| Compound | Symmetry | Case | Theory | Near-Fermi-level density of states (DOS, window half-width ≈ 0.2 eV) [states/eV per atom] | Fermi-surface average of v_F [10⁵ m/s] | Spin polarization P close to the Fermi level [%] | Highest spin moment of any atom [μB] |
|---|---|---|---|---|---|---|---|
| TiWMoCo | Imm2 | +1% uniaxial deformation along [010] | DFT (LDA) | 1.214 | 2.829 | 0.37 | 0.293 |